Relaxed structures from a DFT study of interstitial Ge at the 30° Shockley partial in Si (Fd-3m)

They can include metastable forms and reference structures, such as a clean host or a free molecule. Learned potentials proposed many of the starting structures, and made any amorphous part.

The defect in the perfect supercell (GeSi576), relaxed in r2SCAN:
577
Lattice="20.0042 -18.8602 0 20.0042 18.8602 0 0 0 15.3993" pbc="T T T"
Si 20.007 -16.503 0.003
Si 22.229 -15.718 0.003
Si 15.56 -13.359 0.003
Si 22.227 -13.361 0.003
Si 17.782 -12.574 0.003
Si 24.45 -12.576 0.003
Si 11.115 -10.215 0.003
Si 17.781 -10.217 0.003
Si 24.448 -10.219 0.003
Si 13.337 -9.43 0.003
Si 20.003 -9.432 0.003
Si 26.671 -9.433 0.004
Si 13.336 -7.073 0.002
Si 19.996 -7.075 0.005
Si 26.662 -7.076 0.008
Si 8.893 -6.287 0.002
Si 15.558 -6.288 0.002
Si 22.215 -6.288 0.008
Si 28.883 -6.293 0.024
Si 8.894 -3.93 0.002
Si 15.559 -3.932 0.003
Si 22.218 -3.93 0.008
Si 28.903 -3.934 0.025
Si 35.58 -3.933 0.012
Si 4.452 -3.143 0.003
Si 11.115 -3.145 0.002
Si 17.781 -3.146 0.003
Si 24.438 -3.144 0.011
Si 31.12 -3.129 0.024
Si 4.449 -0.787 0.003
Si 11.116 -0.788 0.003
Si 17.783 -0.789 0.002
Si 24.448 -0.785 0.004
Si 31.117 -0.775 0.008
Si 37.79 -0.786 0.004
Si 0.004 0 0.003
Si 6.671 -0.002 0.003
Si 13.339 -0.005 0.003
Si 20.005 -0.001 0.003
Si 26.669 0.011 0.012
Si 33.343 0.003 0.004
Si 6.67 2.355 0.003
Si 13.34 2.35 0.004
Si 20.006 2.356 0.003
Si 26.67 2.367 0.008
Si 33.342 2.36 0.003
Si 8.893 3.14 0.003
Si 15.563 3.136 0.004
Si 22.228 3.143 0.003
Si 35.565 3.145 0.003
Si 28.892 3.155 0.008
Si 8.893 5.497 0.004
Si 15.565 5.492 0.006
Si 22.229 5.5 0.002
Si 28.894 5.51 0.005
Si 11.119 6.275 0.008
Si 17.785 6.283 0.004
Si 24.451 6.288 0.003
Si 31.118 6.289 0.003
Si 11.123 8.63 0.012
Si 17.787 8.641 0.004
Si 24.452 8.645 0.003
Si 13.343 9.425 0.007
Si 20.009 9.428 0.004
Si 26.674 9.432 0.002
Si 13.349 11.779 0.009
Si 20.015 11.786 0.006
Si 26.675 11.789 0.001
Si 15.566 12.569 0.007
Si 22.235 12.574 0.004
Si 22.235 14.931 0.004
Si 17.794 15.716 0.008
Si 18.895 -15.718 1.928
Si 18.893 -13.36 1.928
Si 25.563 -13.361 1.928
Si 14.448 -12.573 1.928
Si 21.116 -12.575 1.928
Si 14.447 -10.216 1.928
Si 21.115 -10.218 1.928
Si 27.786 -10.218 1.928
Si 10.003 -9.429 1.927
Si 16.67 -9.431 1.928
Si 23.337 -9.432 1.928
Si 10.003 -7.072 1.927
Si 16.665 -7.074 1.928
Si 23.33 -7.074 1.929
Si 30.011 -7.076 1.932
Si 12.225 -6.287 1.927
Si 18.886 -6.288 1.928
Si 25.551 -6.288 1.93
Si 32.235 -6.291 1.921
Si 5.563 -3.929 1.927
Si 12.225 -3.931 1.927
Si 18.889 -3.931 1.929
Si 25.56 -3.93 1.93
Si 32.234 -3.933 1.932
Si 7.784 -3.144 1.927
Si 14.447 -3.147 1.927
Si 21.11 -3.144 1.932
Si 27.784 -3.144 1.941
Si 34.457 -3.144 1.929
Si 1.116 -0.786 1.928
Si 7.783 -0.787 1.928
Si 14.45 -0.791 1.927
Si 21.115 -0.787 1.928
Si 27.784 -0.785 1.93
Si 34.455 -0.786 1.928
Si 3.338 0 1.928
Si 10.005 -0.003 1.928
Si 16.672 -0.006 1.927
Si 23.337 0 1.929
Si 30.004 0.01 1.93
Si 36.677 0 1.928
Si 3.337 2.357 1.928
Si 10.005 2.354 1.928
Si 16.674 2.35 1.927
Si 23.338 2.358 1.928
Si 30.005 2.366 1.929
Si 36.676 2.357 1.928
Si 5.559 3.142 1.928
Si 12.229 3.135 1.929
Si 18.895 3.141 1.928
Si 25.559 3.149 1.932
Si 32.229 3.146 1.928
Si 12.231 5.491 1.93
Si 18.897 5.498 1.927
Si 25.561 5.505 1.929
Si 32.23 5.503 1.928
Si 7.782 6.284 1.928
Si 14.453 6.279 1.929
Si 21.119 6.286 1.927
Si 27.782 6.294 1.928
Si 14.453 8.636 1.929
Si 21.12 8.643 1.927
Si 27.784 8.649 1.928
Si 10.005 9.426 1.929
Si 16.675 9.427 1.928
Si 23.342 9.431 1.927
Si 16.68 11.786 1.929
Si 23.347 11.788 1.927
Si 18.902 12.572 1.929
Si 25.567 12.575 1.927
Si 18.905 14.93 1.93
Si 21.125 15.717 1.929
Si 28.894 -6.285 3.846
Si 31.116 -3.143 3.846
Si 15.566 5.49 3.85
Si 13.34 11.785 3.843
Si 20.017 11.786 3.85
Si 20.007 -16.503 3.852
Si 22.229 -15.718 3.852
Si 15.559 -13.36 3.852
Si 22.228 -13.36 3.852
Si 17.782 -12.575 3.852
Si 24.451 -12.575 3.852
Si 11.114 -10.215 3.852
Si 17.781 -10.217 3.852
Si 24.45 -10.217 3.852
Si 13.336 -9.43 3.852
Si 20.003 -9.432 3.852
Si 26.672 -9.431 3.852
Si 13.334 -7.073 3.852
Si 19.997 -7.074 3.851
Si 26.67 -7.073 3.851
Si 8.894 -6.287 3.853
Si 15.555 -6.289 3.853
Si 22.217 -6.287 3.851
Si 8.894 -3.93 3.853
Si 15.556 -3.932 3.853
Si 22.226 -3.93 3.853
Si 28.893 -3.928 3.867
Si 35.572 -3.93 3.852
Si 4.453 -3.143 3.852
Si 11.116 -3.145 3.853
Si 17.777 -3.146 3.852
Si 24.451 -3.144 3.856
Si 4.449 -0.786 3.852
Si 11.116 -0.789 3.852
Si 17.782 -0.79 3.852
Si 24.45 -0.786 3.853
Si 31.118 -0.783 3.851
Si 37.79 -0.786 3.852
Si 0.004 0 3.852
Si 6.672 -0.001 3.852
Si 13.339 -0.007 3.852
Si 20.004 -0.001 3.852
Si 26.673 -0.001 3.856
Si 33.341 0.001 3.852
Si 13.341 2.348 3.852
Si 6.671 2.356 3.852
Si 20.005 2.356 3.853
Si 26.672 2.359 3.853
Si 33.341 2.358 3.852
Si 8.894 3.14 3.852
Si 15.563 3.134 3.851
Si 22.227 3.144 3.853
Si 35.564 3.143 3.852
Si 28.892 3.153 3.851
Si 8.894 5.498 3.852
Si 22.229 5.501 3.852
Si 28.893 5.508 3.851
Si 11.118 6.279 3.852
Si 17.786 6.283 3.852
Si 24.45 6.292 3.852
Si 31.118 6.288 3.852
Si 11.118 8.636 3.852
Si 17.787 8.641 3.852
Si 24.452 8.648 3.852
Si 13.339 9.426 3.85
Si 20.01 9.428 3.852
Si 26.673 9.434 3.852
Si 26.676 11.79 3.853
Si 15.564 12.572 3.85
Si 22.237 12.574 3.851
Si 22.237 14.931 3.852
Si 17.79 15.716 3.852
Si 18.895 -15.717 5.777
Si 18.894 -13.36 5.777
Si 25.562 -13.362 5.777
Si 14.448 -12.573 5.777
Si 21.116 -12.575 5.777
Si 14.447 -10.216 5.777
Si 21.115 -10.218 5.777
Si 27.785 -10.22 5.776
Si 10.003 -9.429 5.777
Si 16.67 -9.431 5.777
Si 23.337 -9.432 5.776
Si 10.004 -7.072 5.778
Si 16.666 -7.074 5.777
Si 23.328 -7.074 5.772
Si 30.005 -7.082 5.758
Si 12.225 -6.287 5.778
Si 18.887 -6.288 5.775
Si 25.546 -6.285 5.768
Si 32.224 -6.283 5.754
Si 5.561 -3.929 5.778
Si 12.226 -3.931 5.778
Si 18.888 -3.931 5.775
Si 25.566 -3.928 5.779
Si 32.237 -3.924 5.758
Si 27.796 -3.152 5.805
Si 7.783 -3.144 5.778
Si 14.448 -3.146 5.778
Si 21.109 -3.144 5.774
Si 34.459 -3.142 5.774
Si 1.116 -0.786 5.777
Si 7.782 -0.788 5.777
Si 14.45 -0.79 5.778
Si 21.114 -0.786 5.776
Si 27.784 -0.791 5.779
Si 34.456 -0.785 5.776
Si 3.338 0 5.777
Si 10.005 -0.003 5.777
Si 16.672 -0.005 5.777
Si 23.337 0.001 5.776
Si 30 0.013 5.768
Si 36.678 0 5.777
Si 3.337 2.357 5.777
Si 10.005 2.354 5.777
Si 16.674 2.351 5.777
Si 23.338 2.359 5.777
Si 30.004 2.368 5.772
Si 36.677 2.358 5.777
Si 5.559 3.141 5.777
Si 12.229 3.134 5.775
Si 18.895 3.141 5.778
Si 32.229 3.146 5.776
Si 25.559 3.15 5.774
Si 12.231 5.489 5.773
Si 18.896 5.498 5.777
Si 25.561 5.506 5.775
Si 32.23 5.502 5.777
Si 7.781 6.283 5.777
Si 14.454 6.273 5.772
Si 21.118 6.286 5.777
Si 27.782 6.294 5.776
Si 14.455 8.629 5.768
Si 21.12 8.643 5.777
Si 27.784 8.649 5.777
Si 10.004 9.423 5.774
Si 16.676 9.427 5.776
Si 23.341 9.431 5.778
Si 16.687 11.786 5.767
Si 23.345 11.788 5.777
Si 18.908 12.572 5.772
Si 25.566 12.574 5.777
Si 18.907 14.93 5.773
Si 21.126 15.717 5.775
Si 13.379 11.758 7.628
Si 20.007 -16.503 7.702
Si 22.229 -15.719 7.702
Si 15.56 -13.358 7.702
Si 22.227 -13.362 7.702
Si 17.783 -12.573 7.702
Si 24.449 -12.578 7.702
Si 11.115 -10.214 7.702
Si 17.781 -10.217 7.702
Si 24.447 -10.221 7.701
Si 13.337 -9.43 7.702
Si 20.003 -9.431 7.701
Si 26.669 -9.437 7.699
Si 13.336 -7.073 7.702
Si 19.997 -7.074 7.699
Si 26.651 -7.081 7.686
Si 8.893 -6.287 7.703
Si 15.558 -6.288 7.702
Si 22.216 -6.287 7.696
Si 28.869 -6.303 7.662
Si 8.893 -3.93 7.703
Si 15.559 -3.931 7.703
Si 22.217 -3.93 7.697
Si 28.917 -3.944 7.743
Si 35.585 -3.931 7.689
Si 4.45 -3.144 7.702
Si 11.115 -3.145 7.703
Si 17.781 -3.146 7.702
Si 24.436 -3.143 7.692
Si 31.125 -3.113 7.662
Si 4.448 -0.787 7.702
Si 11.116 -0.788 7.702
Si 17.783 -0.789 7.702
Si 24.448 -0.784 7.7
Si 31.119 -0.763 7.686
Si 37.79 -0.786 7.702
Si 0.004 0 7.702
Si 6.671 -0.002 7.702
Si 13.338 -0.004 7.703
Si 20.005 -0.001 7.702
Si 26.667 0.013 7.692
Si 33.345 0.006 7.699
Si 6.67 2.355 7.702
Si 13.339 2.353 7.702
Si 20.006 2.356 7.702
Si 26.669 2.368 7.697
Si 33.344 2.362 7.701
Si 8.893 3.139 7.702
Si 15.562 3.136 7.701
Si 22.228 3.143 7.702
Si 35.567 3.146 7.702
Si 28.892 3.155 7.696
Si 8.893 5.496 7.702
Si 15.565 5.492 7.699
Si 22.229 5.5 7.702
Si 28.894 5.509 7.699
Si 11.12 6.271 7.698
Si 17.785 6.283 7.702
Si 24.451 6.288 7.702
Si 31.119 6.289 7.701
Si 11.123 8.624 7.689
Si 17.787 8.641 7.701
Si 24.452 8.645 7.702
Si 13.347 9.404 7.692
Si 20.009 9.428 7.701
Si 26.674 9.432 7.702
Si 20.014 11.786 7.699
Si 26.675 11.789 7.703
Si 15.587 12.573 7.692
Si 22.234 12.573 7.701
Si 22.232 14.931 7.702
Si 17.798 15.716 7.697
Si 29.96 -7.15 9.548
Si 32.287 -3.86 9.548
Si 18.899 -15.713 9.627
Si 18.895 -13.357 9.627
Si 25.556 -13.369 9.627
Si 14.449 -12.572 9.626
Si 21.117 -12.574 9.626
Si 14.449 -10.215 9.627
Si 21.115 -10.217 9.626
Si 27.769 -10.235 9.626
Si 10.003 -9.43 9.627
Si 16.671 -9.431 9.627
Si 23.337 -9.432 9.625
Si 10.004 -7.073 9.627
Si 16.669 -7.074 9.627
Si 23.324 -7.074 9.62
Si 32.333 -6.36 9.599
Si 12.226 -6.287 9.627
Si 18.891 -6.288 9.627
Si 25.539 -6.282 9.606
Si 5.56 -3.929 9.627
Si 12.226 -3.93 9.627
Si 18.892 -3.931 9.627
Si 25.535 -3.923 9.619
Si 7.782 -3.144 9.627
Si 14.449 -3.146 9.627
Si 21.114 -3.144 9.627
Si 27.741 -3.113 9.612
Si 34.526 -3.12 9.63
Si 1.113 -0.788 9.627
Si 7.782 -0.787 9.627
Si 14.45 -0.789 9.627
Si 21.116 -0.787 9.627
Si 27.77 -0.763 9.619
Si 34.464 -0.766 9.626
Si 3.336 -0.003 9.627
Si 10.004 -0.002 9.627
Si 16.672 -0.003 9.627
Si 23.338 0 9.626
Si 29.995 0.02 9.606
Si 36.686 0.01 9.628
Si 3.333 2.353 9.627
Si 10.004 2.355 9.627
Si 16.673 2.354 9.627
Si 23.339 2.358 9.627
Si 30.003 2.372 9.62
Si 36.681 2.366 9.627
Si 5.556 3.136 9.627
Si 12.228 3.138 9.627
Si 18.895 3.141 9.627
Si 25.561 3.146 9.627
Si 32.23 3.147 9.625
Si 12.229 5.495 9.628
Si 18.896 5.499 9.627
Si 25.562 5.503 9.627
Si 32.23 5.504 9.626
Si 7.775 6.273 9.628
Si 14.454 6.276 9.623
Si 21.118 6.286 9.627
Si 27.784 6.29 9.627
Si 14.457 8.631 9.623
Si 21.119 8.643 9.627
Si 27.785 8.646 9.627
Si 10.006 9.352 9.63
Si 16.676 9.426 9.626
Si 23.341 9.43 9.627
Si 16.686 11.783 9.623
Si 23.342 11.788 9.627
Si 18.905 12.571 9.623
Si 25.564 12.574 9.627
Si 18.899 14.929 9.628
Si 21.12 15.715 9.627
Si 30.579 -5.12 10.616
Si 26.586 -7.101 11.547
Si 31.116 -0.694 11.547
Si 13.397 11.744 11.536
Si 20.005 -16.505 11.552
Si 22.227 -15.722 11.552
Si 15.563 -13.352 11.552
Si 22.223 -13.366 11.552
Si 17.786 -12.57 11.552
Si 24.444 -12.585 11.552
Si 11.115 -10.215 11.552
Si 17.784 -10.214 11.552
Si 24.439 -10.229 11.55
Si 26.66 -9.455 11.553
Si 13.337 -9.43 11.552
Si 20.006 -9.43 11.552
Si 13.336 -7.073 11.552
Si 20.002 -7.073 11.552
Si 28.819 -6.36 11.623
Si 8.893 -6.287 11.552
Si 15.559 -6.288 11.552
Si 22.223 -6.286 11.551
Si 8.893 -3.93 11.552
Si 15.559 -3.931 11.552
Si 22.222 -3.929 11.554
Si 28.798 -3.861 11.56
Si 35.582 -3.936 11.569
Si 4.449 -3.144 11.552
Si 11.115 -3.145 11.552
Si 17.781 -3.145 11.552
Si 24.443 -3.141 11.554
Si 31.162 -3.047 11.623
Si 4.448 -0.787 11.552
Si 11.116 -0.788 11.552
Si 17.783 -0.788 11.552
Si 24.448 -0.784 11.553
Si 37.79 -0.786 11.554
Si 0.003 -0.002 11.552
Si 6.67 -0.002 11.552
Si 13.339 -0.003 11.552
Si 20.005 -0.001 11.552
Si 26.669 0.007 11.554
Si 33.36 0.02 11.553
Si 6.669 2.354 11.552
Si 13.339 2.353 11.552
Si 20.006 2.356 11.552
Si 26.671 2.363 11.554
Si 33.349 2.372 11.55
Si 8.893 3.139 11.553
Si 15.562 3.139 11.552
Si 22.228 3.143 11.552
Si 28.894 3.148 11.551
Si 35.572 3.153 11.552
Si 8.893 5.496 11.554
Si 15.563 5.496 11.552
Si 22.229 5.5 11.552
Si 28.895 5.505 11.552
Si 11.119 6.275 11.558
Si 17.785 6.284 11.552
Si 24.451 6.288 11.552
Si 31.119 6.288 11.552
Si 11.126 8.628 11.569
Si 17.786 8.642 11.553
Si 24.451 8.645 11.552
Si 13.355 9.399 11.555
Si 20.008 9.429 11.552
Si 26.674 9.432 11.552
Si 20.01 11.786 11.552
Si 26.675 11.788 11.552
Si 15.594 12.566 11.555
Si 22.232 12.573 11.552
Si 22.232 14.93 11.553
Si 17.794 15.715 11.558
Ge 32.214 -6.276 13.442
Si 18.897 -15.715 13.477
Si 18.895 -13.358 13.477
Si 25.558 -13.366 13.477
Si 14.449 -12.572 13.477
Si 21.117 -12.574 13.477
Si 14.448 -10.215 13.477
Si 21.115 -10.217 13.477
Si 27.778 -10.228 13.48
Si 10.004 -9.43 13.477
Si 16.671 -9.431 13.477
Si 23.337 -9.432 13.478
Si 10.004 -7.073 13.476
Si 16.669 -7.074 13.477
Si 23.322 -7.073 13.482
Si 29.967 -7.115 13.514
Si 12.226 -6.287 13.476
Si 18.891 -6.288 13.477
Si 25.539 -6.286 13.492
Si 5.56 -3.929 13.477
Si 12.226 -3.931 13.477
Si 18.891 -3.931 13.478
Si 25.539 -3.93 13.486
Si 32.256 -3.878 13.514
Si 7.782 -3.144 13.477
Si 14.449 -3.146 13.477
Si 21.112 -3.144 13.479
Si 27.75 -3.119 13.54
Si 34.479 -3.13 13.492
Si 1.115 -0.787 13.478
Si 7.782 -0.788 13.477
Si 14.45 -0.789 13.477
Si 21.116 -0.787 13.477
Si 27.777 -0.765 13.486
Si 34.461 -0.776 13.48
Si 3.337 -0.002 13.477
Si 10.004 -0.003 13.477
Si 16.672 -0.003 13.477
Si 23.337 0.001 13.478
Si 29.999 0.021 13.492
Si 36.682 0.007 13.478
Si 3.335 2.354 13.477
Si 10.005 2.354 13.478
Si 16.673 2.354 13.477
Si 23.339 2.358 13.477
Si 30.002 2.374 13.482
Si 36.679 2.363 13.477
Si 5.557 3.138 13.477
Si 12.229 3.135 13.479
Si 18.895 3.141 13.477
Si 25.56 3.147 13.479
Si 32.23 3.147 13.477
Si 12.231 5.49 13.482
Si 18.896 5.499 13.477
Si 25.561 5.504 13.478
Si 32.23 5.503 13.477
Si 7.776 6.277 13.478
Si 14.454 6.275 13.482
Si 21.118 6.286 13.477
Si 27.784 6.29 13.477
Si 14.456 8.63 13.487
Si 21.119 8.643 13.477
Si 27.785 8.646 13.476
Si 9.999 9.4 13.492
Si 16.676 9.426 13.479
Si 23.341 9.43 13.477
Si 16.687 11.784 13.487
Si 23.342 11.788 13.477
Si 18.906 12.572 13.482
Si 25.564 12.574 13.476
Si 18.904 14.929 13.482
Si 21.124 15.716 13.479
